Simulation summary

Crystal  Symmetry  System  Functional  Remark  Result  experiment
LaYGa$_2$  Amm2  -  DFT (LDA)  -  volume per atom 24.3 Å³ per atom  -
In$_3$AlSb$_2$As$_2$  C2  under 0.5 GPa pressure  hybrid DFT (HSE06)  -  computed band gap 0.82 eV  -
Li2MgCdSb2  P-4m2  -  hybrid DFT (HSE06)  -  computed band gap 1.59 eV  -
SrTiNiAs$_2$  I$\bar{4}$m2  -  hybrid DFT (HSE06)  -  frequency of the lowest Γ-point optical mode (negative values denote imaginary frequencies) 86.01 cm-1  -
RbScSe$_2$  R$\bar{3}$m  -  vdW-DF  -  electron band mass 0.81 m_e  -
Na2CaSnSTe3  Cm  -  hybrid DFT (HSE06)  -  computed band gap 1.88 eV  -
CaCu$_2$Se$_2$  P$\bar{3}$m1  -  DFT (PBEsol)  without LO-TO splitting  ω$_{max}$(Γ) 217 cm-1  -
SrCaSn$_2$TeS$_3$  Pm  -  DFT (r2SCAN)  -  crystal density 4.247 g/cm³; mean nearest-neighbor separation 2.760 Å; length of lattice vector a 7.520 Å; length of lattice vector b 4.199 Å; lattice constant c 7.679 Å; cell angle beta (conventional cell) 108.3 degrees  -
BaTiO3  C2221  -  DFT (PBEsol)  -  computed band gap 2.04 eV  BaTiO3 (perovskite, P4mm): band gap 3.3 eV (approximate)
Cs2ZnO2  Ibam  -  DFT (PBEsol)  -  volume per atom 21.9 Å³ per atom  -
NbVB2  Amm2  -  hybrid DFT (HSE06)  -  frequency of the lowest Γ-point optical mode (negative values denote imaginary frequencies) 249.0 cm-1  -
AuSiAs  R3m  -  DFT (LDA)  -  computed minimum vertical band gap 1.198 eV  -